First-principles data

[N12] LaIrO4 [P21/c] (remark: doubtful: it includes the strain energy of another functional's geometry): formation energy = -1.8 eV atom⁻¹
[PBEsol] Y2Pt2In (100) [P4/mbm, no. 127], thickness t = 11.5 Å: surface energy = 1.5 J m-2
[PBEsol] MnPdS2 (10-10) [R-3m, no. 166], thickness t = 4.5 Å: avg. NN distance rNN = 2.212 angstrom, z_max − z_min of the slab's atomic positions = 3.458 angstrom, smallest interatomic separation = 2.166 angstrom
[PET-OMat-S (machine-learned potential)] Mn3Co7 [P4/mmm, no. 123] (remark: not the ground state): arithmetic mean of the Voigt and Reuss shear moduli = 107.9 GPa, E_Hill = 254.1 GPa, stiffness matrix element C11 = 310.6 GPa, stiffness matrix element C12 = 12.87 GPa, stiffness matrix element C13 = 87.40 GPa, stiffness matrix element C33 = 190.2 GPa
[BEEF-vdW] Sn2Pb19S15Se6 [Cm, no. 8], far configuration (remark: doubtful: it includes the strain energy of another functional's geometry): defect pairing energy (negative when pairing is favourable) = -0.022 eV
[r2SCAN] Pt3AgCu8 [C2/m]: N(E) within ~0.4 eV of EF = 0.392 states/eV per atom
[r2SCAN+SOC] Sr5Cu3 [Fmmm]: N(E) within ~0.4 eV of EF = 0.667 states/eV per atom
[HSE06] Zr3ZnO (110) [Cmcm, no. 63], thickness t = 12.9 Å: WF = 3.4 eV